First-principles data

Crystal & Space group & Case & Method & Remark & Substitution energy [eV] \\
\hline
BaCrO₂ & #123 & chromium-site bismuth (Bi_Cr), 1 in 8 & GGA-PBE & doubtful & 1.50 \\
Ge₂SiN₄ & #160 & silicon-site gallium (Ga_Si) (6-fold site), 1 in 4 & GGA-PBEsol & - & 3.48 \\
HfTiC₂ & #166 & carbon-site nitrogen (N_C), 1 in 14 & GGA-PBE & - & -2.04 \\
TaNbCo₄ & #216 & tantalum-site hafnium (Hf_Ta), 1 in 4 & LDA & doubtful: it includes the strain energy of another functional's geometry & -0.45 \\
FeSi-type CoSi & - & silicon-site indium (In_Si), 1 in 16 & GGA-PBE & doubtful & 2.63 \\
Cd₃HgZn₂S₆ & #8 & cadmium-site indium (In_Cd) (site 2 of 3), 1 in 9 & WC & doubtful: it includes the strain energy of another functional's geometry & 1.01 \\
Co₃Ru & #194 & ruthenium-site iron (Fe_Ru), 1 in 6 & GGA-PBEsol & - & -0.35 \\
Ga₄Se₃S & - & gallium-site germanium (Ge_Ga) (site 4 of 4) in a sheet, 1 in 16 & MACE-MPA-0 (machine-learned potential) & - & 1.00 \\
HfTa₃C₄ & #221 & carbon-site nitrogen (N_C) (next to 2 Hf and 4 Ta), 1 in 16 & r²SCAN & doubtful & -1.37 \\
CdZn₅S₆ & #156 & sulfur-site arsenic (As_S) (site 1 of 6), 1 in 18 & PET-OMAD-S (machine-learned potential) & - & 2.19 \\
C15 NaAu₂ & - & gold-site silver (Ag_Au), 1 in 16 & PET-MAD-S 1.6 (machine-learned potential) & - & 0.31 \\
CaBe₂Ge₂ & #67 & germanium-site gallium (Ga_Ge) (5-fold site), 1 in 12 & GGA-PBEsol & - & 0.61 \\
GeSnO₄ & #65 & germanium-site antimony (Sb_Ge), 1 in 4 & LDA & doubtful: it includes the strain energy of another functional's geometry & 2.39 \\
HfZr₂CN₂ & #164 & carbon-site phosphorus (P_C), 1 in 4 & MACE-MPA-0 (machine-learned potential) & - & 0.88 \\
A15 Mo₃Ir & - & iridium-site cobalt (Co_Ir), 1 in 8 & rSCAN & doubtful: it includes the strain energy of another functional's geometry & 0.70 \\
Sn₂S₃Se & #44 & sulfur-site chlorine (Cl_S) (site 2 of 3), 1 in 12 & r²SCAN & - & -0.34 \\
Sc₅InN₆ & #65 & scandium-site titanium (Ti_Sc) (site 1 of 3), 1 in 10 & r²SCAN & - & 0.78 \\
Ga₃AlN₄ & #215 & aluminum-site lead (Pb_Al), 1 in 4 & PET-OMat-S (machine-learned potential) & - & 5.60 \\
SiGe & R3m & B substituting for Si (next to 4 Si), 1 in 16 & GGA-PBE & - & 0.93 \\
NbP & #109 & niobium-site zirconium (Zr_Nb), 1 in 18 & r2SCAN+SOC & doubtful: it includes the strain energy of another functional's geometry & -0.31 \\
Mg₃Zn₅O₈ & #8 & zinc-site aluminum (Al_Zn) (site 4 of 4), 1 in 10 & r2SCAN+D3(BJ) & - & -2.40 \\
w-BN & #186 & boron-site germanium (Ge_B), 1 in 18 & MACE-MPA-0 (machine-learned potential) & - & 7.17 \\
SiSn & #1 & silicon-site aluminum (Al_Si) (site 4 of 4), 1 in 16 & LDA & - & -0.09 \\
Pt₆GaSn & #123 & tin-site antimony (Sb_Sn), 1 in 4 & GGA-PBE & - & 0.59 \\